RuAl (110) surface, bare before adsorption, with 23.9 × 10¹⁴ F atoms/cm² adsorbed, removal of one surface atom as Ru(g), 1.00 nm² cell by rev-vdW-DF2//r2SCAN+rVV10 (remark: not checked against measurements; a rebuilt layer, which a real surface needn't reach; an upper bound; r2SCAN+rVV10's magnetism here may be an artefact) => ΔE_rem (minimum over sites found, any ligands supplied by the surface) 6.83 eV
initially bare Si0.5Ge0.5(100), with buckled dimers (p(2×2)), after adsorbing 13.1 F per nm², removal of one surface atom as SiF4(g), 1.23 nm² cell by rev-vdW-DF2//r2SCAN+rVV10 (remark: not checked against measurements; a rebuilt layer, which a real surface needn't reach; an upper bound; one random arrangement of the alloy) => ΔE_rem (minimum over sites found, any ligands supplied by the surface) 1.05 eV
copper (111) surface, bare before adsorption, with 4.6 × 10¹⁴ Cl atoms/cm² adsorbed, removal of one surface atom as CuCl2(g), 0.66 nm² cell by RPBE//r2SCAN+rVV10 (remark: not checked against measurements; an upper bound) => ΔE_rem (minimum over sites found, any ligands supplied by the surface) 2.88 eV
initially bare α-Al2O3(0001), after adsorbing 10.2 HCl per nm², removal of one surface atom as AlCl3(g), 1.37 nm² cell by RPBE//r2SCAN+rVV10 (remark: not checked against measurements; a rebuilt layer, which a real surface needn't reach; an upper bound) => ΔE_rem (minimum over sites found, any ligands supplied by the surface) 0.13 eV